First-principles data

With rSCAN, we obtain for AsPRh (001) (space group P2_1, monoclinic) (13.7 Å slab) an electron work function of 5.1 eV.

Calculations on a (11-20)-oriented slab of titanium indium nitride Ti2InN (≈9-Å-thick layer with the outermost In substituted by Tl, indices in the ordered crystal's lattice basis) with HSE06 yield an electron work function of 3.6 eV.

With rev-vdW-DF2, we obtain for a (001)-oriented slab of magnesium hafnium nitride MgHf4N5 (thickness ≈ 9 Å, indexed as {100} in the underlying cubic cell) an electron work function of 2.1 eV.

Calculations on a (10-10) film of SrLaIn (about 10 Å thick) with HSEsol yield an electron work function of 3.3 eV.

With PBEsol, we obtain for a neutral S vacancy (site 2 of 3) in a sheet of TiSnS3Se (36-atom cell) (remark: doubtful) an electron work function of 5.6 eV.

Calculations on the (0001) surface of MgPd4Sn2 (space group R-3m) (7.2 Å film) with PBEsol yield an electron work function of 4.4 eV.

With HSE06, we obtain for the (010) facet of hafnium tantalum silicide Hf2Ta3Si4 (space group P2_1/c, monoclinic) (10.2 Å slab) an electron work function of 3.7 eV.

With BEEF-vdW, we obtain for the (100) surface of Ag2CuSnTe4 (space group I-42m) (9.2 Å film) an electron work function of 5.0 eV.

Calculations on intermetallic Ca2Mg3Ag (10-10) (space group P6_3/mmc, hexagonal) (5.3 Å slab) with r²SCAN+D4 yield an electron work function of 3.0 eV.

Calculations on a (110) film of CoPt2Cu (about 8 Å thick, with Ir for the outermost Co) with r2SCAN yield an electron work function of 5.3 eV.

With r²SCAN+rVV10, we obtain for intermetallic Y3Rh2In (110) (space group P4/mmm, tetragonal) (9.5 Å slab) an electron work function of 3.6 eV.

With PBEsol, we obtain for the (110) facet of nickel tin antimonide Ni3Sn2Sb (space group Cmcm, orthorhombic) (17.7 Å slab) an electron work function of 4.6 eV.

With PBEsol, we obtain for intermetallic Y3PtPd2In3 (10-10) (space group P-62m, hexagonal) (19.7 Å slab) an electron work function of 3.5 eV.

With AM05, we obtain for intermetallic ScPd5Zn4 (110) (space group P4/mmm, tetragonal) (6.7 Å slab) an electron work function of 4.1 eV.

With HSEsol, we obtain for intermetallic Mg2Zn2Al (100) (space group P4/mbm, tetragonal) (16.5 Å slab) an electron work function of 3.7 eV.

With r2SCAN, we obtain for intermetallic Ru2CoNi2Al3 (11-20) (space group R3m, rhombohedral) (10.2 Å slab) an electron work function of 4.8 eV.